{"formula": "TaP", "sg": "I41md", "case": "self-supporting film (orientation (001), thickness 0.57 nm), 4 atomic layers, unlike faces with the top one Ta-terminated", "xc": "RPBE on rescaled r2SCAN geometries", "remark": "this method missed its lab check on elements' work functions", "average work function of the top and bottom surfaces [eV]": 4.60}
{"formula": "ZrN", "sg": "Fm-3m", "case": "Ru substitutional on Zr", "xc": "PBEsol on r2SCAN geometries", "remark": "not checked against measurements", "Ru impurity formation energy, referenced to bulk Ru and bulk Zr [eV]": 5.28}
{"formula": "θ-TaN(0001) with a full layer of NH in the next N sites and adsorbed HfCl4", "case": "coverage 1.12 per nm², intact", "xc": "rev-vdW-DF2", "remark": "not checked against measurements; an idealized termination", "E_ad (negative values indicate attraction to the surface) [eV]": -1.13}
{"formula": "amorphous In-Ga-Zn-O (In:Ga:Zn = 2:1:1)", "case": "Ga atom (bonded to 4 O; 2.65 Å from the defect) at an O vacancy (charge +2; the missing O was bonded to 2 In and 1 Ga; nearest metals In at 2.2 Å, Ga at 2.7 Å, Zn at 2.7 Å, In at 2.7 Å and Zn at 3.0 Å)", "xc": "r²SCAN", "remark": "not checked against measurements; a learned potential made the glass; without the cell's charged background, about 0.2 eV higher per unit of positive charge; with the core hole its sign may differ", "initial-state Ga 1s core-level shift (CLS) from the mean Ga binding energy in the defect-free film [eV]": 0.20, "initial-state chemical shift of the Ga 1s XPS binding energy from the same atom's defect-free value [eV]": 0.23}
{"formula": "α-cristobalite SiO2(101) surface with 4.9 single silanol groups per nm²", "case": "F atom (bonded to Ge) of intact adsorbed GeF4, coverage 0.61 per nm²", "xc": "r2SCAN ΔSCF on r2SCAN+rVV10 geometries", "remark": "its lab check passed, but had no case like this; at best metastable, as a reacted form is lower", "F 1s binding energy (referenced to the vacuum level of the adsorbate-free surface, calibrated to one measured line) [eV]": 691.60}
{"formula": "an O vacancy near the interface of amorphous SiO2 on amorphous InGaZnO4 (model 2)", "case": "4.4 Å into the amorphous InGaZnO4 from interface 2, at a site bonded to 1 Ga + 1 In + 1 Zn", "xc": "HSE", "remark": "one site in one model; a metastable level; the glass itself may hold the carrier; a nearby site is lower; a lower state of another sort isn't counted; this method missed its lab check; includes rebonding", "unrelaxed trap level (+1 → 0, initial-state geometry) above the valence band top of amorphous InGaZnO4 [eV]": 3.22, "Franck-Condon relaxation energy in charge state 0 after the vertical transition from +1 [eV]": 0.90, "unrelaxed trap level (0 → +1, initial-state geometry) above the valence band top of amorphous InGaZnO4 [eV]": 0.86, "Franck-Condon relaxation energy in charge state +1 after the vertical transition from 0 [eV]": 1.46, "1D configuration coordinate offset ΔQ, charge states +1/0 [amu^½ Å]": 9.5}
{"formula": "KHg2", "sg": "Imma", "case": "r2SCAN structure, axes a < b < c", "xc": "HSE06 + Boltzmann transport with a constant mean free path", "remark": "not checked against measurements", "three-axis average of the transverse orbital MR at a field-mean free path product of 100 T nm [%]": 1.9, "three-axis average of the transverse orbital MR at a field-mean free path product of 1000 T nm [%]": 45, "orbital Δρ_∥/ρ_0 averaged over three axes at Bℓ = 100 T·nm [%]": 1.5, "orbital Δρ_∥/ρ_0 averaged over three axes at Bℓ = 1000 T·nm [%]": 26}
{"formula": "interstitial F in amorphous In-Zn oxide (In:Zn = 1:2)", "case": "Fermi level at the conduction band minimum, against ½F2", "xc": "HISS", "remark": "a learned potential made the glass; not checked against measurements", "σ of the defect formation energy E^f over all sampled sites for q = -1 [eV]": 0.23}